Computed values

The recoil ejection of Br from the surface of Si(100)-(2×1):H surface (one H per dimer atom) after substitution of Br for H at 1.7 sites/nm² (Br recoil perpendicular to and away from the surface, outermost site, 1 Br–Si surface bond, cell area 1.18 nm², 0 K) was studied in DFT-r2SCAN, where its bromine–silicon bond length to the surface before the kick equals 2.25 Å and its Bader effective charge of the struck bromine atom before momentum transfer equals -0.67 e.